Computed values

When γ-LiBO$_{2}$ (element: B, hole: whole) is calculated with r²SCAN, with a whole hole, the first inflection of the B K edge with a whole hole is 197.3 eV, the first peak of the B K edge with a whole hole is 197.8 eV, the cross-section at the first peak of the B K edge with a whole hole is 18.735 Mb and the tallest peak of the B K edge with a whole hole is 197.8 eV.